Simulation summary

KF2H (R-3m, No. 166) by HSE06@PBE → computed energy gap 8.84 eV
Y2MnS4 (Fd-3m, No. 227) by PBEsol → directionally averaged hole effective mass (harmonic mean) 0.416 m₀, G_H 24.33 GPa, aggregate Young's modulus Y (VRH) 65.26 GPa, elastic tensor component C11 94.01 GPa, elastic tensor component C12 55.79 GPa, elastic tensor component C44 28.60 GPa
Ag3SF2 (Immm, No. 71) by SevenNet-l3i5 (machine-learned potential) (remark: without LO-TO splitting) → top zone-centre optical mode 252 1/cm
LaPdIn2Si (I4mm, No. 107) by PBEsol → N(E) within ~0.2 eV of E_F 0.294 states/eV per atom
ZnSiO3 (Ibam), +2% uniaxial strain along [001] by HSE06 → computed lowest direct band-gap energy E_dir 5.514 eV
Ni6RhCo (P4/mmm, No. 123) by WC (remark: doubtful: it includes the strain energy of another functional's geometry) → formation energy 0.03 eV atom⁻¹
SnPt3Te8 (C2/m, No. 12) by optB88-vdW → formation energy -0.26 eV atom⁻¹
scheelite-type SrWO4, -1.5% [110] uniaxial strain by AK13 (remark: doubtful) → electron effective mass 4.22 m₀
EuCoZn3 (Pm-3m, No. 221) by SevenNet-l3i5 (machine-learned potential) → cell volume per atom 19.8 Å^3/atom
TmMn2Ge2 (I4/mmm, No. 139) by r2SCAN (remark: doubtful) → formation energy -0.54 eV atom⁻¹
Ba2YZrO6 (C2/m), at 5 GPa by r2SCAN (remark: doubtful: the average over energy may be far from the value at the Fermi level itself, and can even change the other way) → N(E) within ~0.2 eV of E_F 1.045 states/eV per atom
ScHSSe (Cmc21) by HSEsol (remark: doubtful: the result may have an error that comes from the set-up or the analysis) → photon energy at which the absorption coefficient reaches 10 μm⁻¹ 2.998 eV, optical reflectivity at a wavelength of 589 nm 19.15 %, refractive index at a wavelength of 589 nm 2.556, 589 nm extinction coefficient 0.000, refractive index at a wavelength of 193 nm 1.732, 193 nm extinction coefficient 1.321
TlSbF6 (R-3, No. 148), in the unit cell of TlUF6 by HSE06+BSE → binding energy of the first direct exciton 2.223 eV, E_X (lowest bright state) 3.990 eV, real part of the complex refractive index at 589 nm with excitonic effects 1.708
In7P4As3 (R3m, No. 160), R3m configuration, 14% heteroatomic pairs by HSE06 → cell volume per atom 26.8 Å^3/atom
HfCo4Zn2Ge (P4/mmm, No. 123) by MACE-MPA-0 (machine-learned potential) → lowest zone-centre optic mode frequency (negative when imaginary) 121.4 1/cm
Ne (Im-3m, No. 229), (001) in-plane biaxial strain of +2% by LDA → electron effective mass 0.72 m₀; vs expt.: unstrained Ne (solid, Fm-3m): electron mass 0.5 m_e (from Wannier series of CH3I impurity, impurity exciton spectra)
PtSCl2 (P-1, No. 2), (100) in-plane biaxial strain of -2.4% by DD-RSH-CAM → computed lowest direct band-gap energy E_dir 3.555 eV
TiMnO3-II, at 7.5 GPa by r2SCAN → net spin moment 0.00 μ_B/atom
MgLaAu2Zn2 (C2/m, No. 12) by HISS → computed energy gap 0.00 eV
InGa4P4Sb (Imm2, No. 44), (001) in-plane biaxial strain of +2% by HSE06 → computed lowest direct band-gap energy E_dir 0.937 eV, strain energy 6.546 meV atom⁻¹, ⟨σ_∥⟩ (tension positive) 2.331 GPa
rhombohedral Sb, +3% shear deformation between [11-20] and [0001] by r2SCAN+D3(BJ) → avg. NN distance r_NN 2.907 Å, minimum first-shell coordination distance d_min of Sb 2.907 Å, maximum first-shell bond length around antimony 2.932 Å
Lu3Sb2Te (P6_3/mmc, No. 194) by PET-MAD-S 1.6 (machine-learned potential) → cell volume per atom 27.6 Å^3/atom
Rb2Au6SnPb (R3m, No. 160) by PBEsol → N(E) within ~0.2 eV of E_F 0.203 states/eV per atom
antiperovskite Sr3SnO by GAM → v_L (polycrystal) 4.118 km/s, transverse sound velocity v_t of the polycrystalline aggregate 2.567 km/s, Debye temperature Θ_D from the average sound velocity 274.2 K